Computed values

Compound & Space group & Functional & Remark & Result \\
\hline
tetragonal Cs2Li2SeTe & P4mm & SevenNet-0 (machine-learned potential) & - & stiffness matrix element C44 10.07 GPa; Poisson's ratio (Voigt–Reuss–Hill average) 0.257; vL (polycrystal) 2.693 km/s; transverse elastic wave velocity in the polycrystal 1.541 km/s; θD from the mean sound velocity 159.3 K \\
tetragonal HfTa2Al4 & I4/mmm & HSE & - & stiffness matrix element C44 93.92 GPa; Poisson's ratio (Voigt–Reuss–Hill average) 0.223; vL (polycrystal) 5.616 km/s; transverse elastic wave velocity in the polycrystal 3.353 km/s; θD from the mean sound velocity 427.4 K \\
trigonal HgCd5Se2Te4 & P3m1 & GGA-PBEsol & - & stiffness matrix element C44 11.70 GPa; Poisson's ratio (Voigt–Reuss–Hill average) 0.359; vL (polycrystal) 3.170 km/s; transverse elastic wave velocity in the polycrystal 1.485 km/s; θD from the mean sound velocity 156.5 K \\
hexagonal Hf2BiN & P6_3/mmc & PET-OMat-S (machine-learned potential) & doubtful: it relaxed to a cell whose proportions differ from the given one's by over 8% & stiffness matrix element C44 31.73 GPa; Poisson's ratio (Voigt–Reuss–Hill average) 0.386; vL (polycrystal) 3.646 km/s; transverse elastic wave velocity in the polycrystal 1.574 km/s; θD from the mean sound velocity 202.6 K \\
cubic HfAuCuZn & F-43m & GGA-PBEsol & - & stiffness matrix element C44 50.67 GPa; Poisson's ratio (Voigt–Reuss–Hill average) 0.424 \\
tetragonal LaSc2Zn & P4/mmm & SevenNet-l3i5 (machine-learned potential) & - & stiffness matrix element C44 20.99 GPa; Poisson's ratio (Voigt–Reuss–Hill average) 0.315; vL (polycrystal) 3.816 km/s; transverse elastic wave velocity in the polycrystal 1.982 km/s; θD from the mean sound velocity 226.8 K \\
tetragonal Na2BaSnO4 & I-42m & MACE-MPA-0+D3(BJ) (machine-learned potential) & - & stiffness matrix element C44 23.27 GPa; ω_max(Γ) of the simulation cell 601.6 cm-1; Poisson's ratio (Voigt–Reuss–Hill average) 0.332; vL (polycrystal) 4.421 km/s; transverse elastic wave velocity in the polycrystal 2.218 km/s; θD from the mean sound velocity 292.6 K \\
rhombohedral Ga3AlP2Sb2 & R3m & SevenNet-0 (machine-learned potential) & - & stiffness matrix element C44 13.46 GPa; Poisson's ratio (Voigt–Reuss–Hill average) 0.330; theoretical Vickers hardness (Hv, empirical model) 2.763 GPa; vL (polycrystal) 4.016 km/s; transverse elastic wave velocity in the polycrystal 2.023 km/s; θD from the mean sound velocity 230.5 K \\
trigonal TlCdInBr6 & P312 & MACE-MPA-0 (machine-learned potential) & - & stiffness matrix element C44 5.26 GPa; Poisson's ratio (Voigt–Reuss–Hill average) 0.317; vL (polycrystal) 2.162 km/s; transverse elastic wave velocity in the polycrystal 1.120 km/s; θD from the mean sound velocity 111.8 K \\
Ta2Ni3Ir & R-3m & SevenNet-l3i5 (machine-learned potential) & - & stiffness matrix element C44 72.88 GPa; Poisson's ratio (Voigt–Reuss–Hill average) 0.369; vL (polycrystal) 4.770 km/s; transverse elastic wave velocity in the polycrystal 2.175 km/s; θD from the mean sound velocity 304.0 K \\
hexagonal BaMgAu & P-6m2 & PET-OMAD-S (machine-learned potential) & - & stiffness matrix element C44 11.78 GPa; Poisson's ratio (Voigt–Reuss–Hill average) 0.376 \\
rhombohedral Hg3Zn2Se2Te3 & R3m & PET-OMat-S (machine-learned potential) & - & stiffness matrix element C44 14.24 GPa; Poisson's ratio (Voigt–Reuss–Hill average) 0.321; vL (polycrystal) 2.993 km/s; transverse elastic wave velocity in the polycrystal 1.535 km/s; θD from the mean sound velocity 162.1 K \\
Hf2Pt2GaSb & I-42d & PET-OMAD-S (machine-learned potential) & - & stiffness matrix element C44 75.26 GPa; Poisson's ratio (Voigt–Reuss–Hill average) 0.308; vL (polycrystal) 4.252 km/s; transverse elastic wave velocity in the polycrystal 2.240 km/s; θD from the mean sound velocity 274.4 K \\
Ru2Al7 & P-31m & GGA-PBEsol & - & stiffness matrix element C44 66.07 GPa; Poisson's ratio (Voigt–Reuss–Hill average) 0.320; vL (polycrystal) 6.380 km/s; transverse elastic wave velocity in the polycrystal 3.282 km/s; θD from the mean sound velocity 446.2 K \\
rhombohedral In2Ga3P4Sb & R3m & GGA-PBEsol & - & stiffness matrix element C44 33.01 GPa; Poisson's ratio (Voigt–Reuss–Hill average) 0.275; theoretical Vickers hardness (Hv, empirical model) 5.391 GPa; vL (polycrystal) 4.915 km/s; transverse elastic wave velocity in the polycrystal 2.738 km/s; θD from the mean sound velocity 315.3 K \\
trigonal MgHg2SeTe2 & P3m1 & GGA-PBEsol & - & stiffness matrix element C44 10.36 GPa; Poisson's ratio (Voigt–Reuss–Hill average) 0.365; vL (polycrystal) 2.993 km/s; transverse elastic wave velocity in the polycrystal 1.381 km/s; θD from the mean sound velocity 145.6 K \\